With HSE06, we obtain for HfCuPtPd (space group Pmmm, orthorhombic) a density of states within about 0.2 eV of the Fermi level of 0.526 states/eV per atom and a mean Fermi velocity of 4.316 10⁵ m/s.

With PBEsol, we obtain for MoZr$_2$C$_3$ (space group P3m1, trigonal) a formation energy of 0.02 eV/atom.

Calculations on ordered Cs$_{0.2}$Rb$_{0.8}$I$_{0.4}$Cl$_{0.6}$ (space group Immm, orthorhombic) with PBEsol yield a transverse speed of sound in a polycrystal of 1.345 km/s and an elastic Debye temperature of 128.9 K.

Calculations on ordered FeCo$_2$Al$_{0.5}$Ga$_{0.5}$C (space group I4/mmm, tetragonal) with HSE06 (remark: doubtful) yield a volume of 11.4 Å³/atom.

Calculations on Fe2Co (space group P-3m1) (+1.5% biaxial strain in the (0001) plane) with HSE06 yield a theoretical band gap of 0.00 eV.

Calculations on Al4PAsSb2 (space group R3m) (+3.6% shear strain between [1-100] and [11-20]) with PET-MAD-S 1.6 (machine-learned potential) (remark: without LO-TO splitting) yield a highest zone-center phonon of 422 cm-1.

Calculations on HgGaBr$_4$ (space group P$\bar{1}$, triclinic) with r2SCAN+D3(BJ)+SOC yield a volume of 31.3 Å³/atom.

With optB88-vdW, we obtain for TiNbMoAl (space group P4mm, tetragonal) a volume of 16.6 Å³/atom.

Calculations on Ca$_3$PBr$_3$ (space group Pm$\bar{3}$m, cubic) (uniaxially strained by -1.5% along [001]) with PBEsol yield a lowest optical phonon at the zone centre (negative if imaginary) of 33.59 cm⁻¹, a mean electronic relative permittivity of 5.238 and a long-wavelength refractive index (mean over directions) of 2.289.

Calculations on WHfTiO6 (space group P1) with HSE06 yield a theoretical smallest direct gap of 1.635 eV.

With LDA, we obtain for β-MoGe$_2$ (space group I4/mmm, tetragonal) a density of states within about 0.2 eV of the Fermi level of 0.235 states/eV per atom and a mean Fermi velocity of 3.990 10⁵ m/s.

Calculations on LaZrPt$_2$Ge$_2$ (space group P$\bar{3}$m1, trigonal) with MS-B86bl yield a formation energy of -1.11 eV/atom.